Simulation summary

When RhAsS(001) surface (Pca2$_1$) (S termination above Rh, from the bulk band edges) is calculated with HSE06, the CBM depth below vacuum is 3.88 eV.

We ran r2SCAN+rVV10 on C$_{16}$H$_{14}$CaN$_2$O$_4$(110) surface (C2/c) (half a plane of H termination above H, from the bulk band edges) and found that its CBM depth below vacuum is 2.62 eV.